Calculated properties

crystal & space group & theory & result \\
\hline
Ag2ZrBr6 & R-3 & HSE06 & theoretical monolayer band gap 2.93 eV \\
Co3PdTe8 & C2/m & r2SCAN+rVV10 & theoretical monolayer band gap 0.00 eV \\
copper iodide & P-3m1 & HSE06 & theoretical monolayer band gap 3.38 eV \\
C5H5N2NaO4 & P-1 & HSE06 & theoretical monolayer band gap 2.80 eV \\
SbP2O6F2 & P-3 & HSE06 & theoretical monolayer band gap 1.35 eV \\
VS2 & R3m & r2SCAN+rVV10 & theoretical monolayer band gap 0.48 eV; theoretical single-layer minimum direct Eg (same spin channel) 0.79 eV \\
ThSe2Br2 & C2/m & r2SCAN+rVV10 & theoretical monolayer band gap 2.31 eV; theoretical smallest direct gap of the isolated layer 2.32 eV; theoretical monolayer band gap with spin-orbit coupling 2.29 eV \\
CuVO(SeO3)2 & P2_1/c & HSE06 & theoretical monolayer band gap 2.83 eV \\
Pb2HgO2Cl2 & C2/m & HSE06 & theoretical monolayer band gap 4.15 eV \\
GeIr2Se5 & P2/m & r2SCAN+rVV10 & theoretical monolayer band gap 1.08 eV; theoretical smallest direct gap of the isolated layer 1.48 eV; theoretical monolayer band gap with spin-orbit coupling 1.05 eV \\
Ga2(SO4)(TeO3)(OH)2 & P2_1/m & HSE06 & theoretical monolayer band gap 4.61 eV \\
PdIBr4 & P-1 & HSE06 & theoretical monolayer band gap 1.34 eV \\
TlCu(SO4)(OH) & P21/m & HSE06 & theoretical monolayer band gap 4.20 eV \\
Mg2In2Se5 & P-3m1 & HSE06 & theoretical monolayer band gap 1.78 eV \\
ZrS2Cl2 & C2/m & r2SCAN+rVV10 & theoretical monolayer band gap 1.93 eV; theoretical smallest direct gap of the isolated layer 1.98 eV \\
antimony oxysulfide & P-1 & r2SCAN+rVV10 & theoretical monolayer band gap 2.23 eV; theoretical monolayer band gap with spin-orbit coupling 2.17 eV \\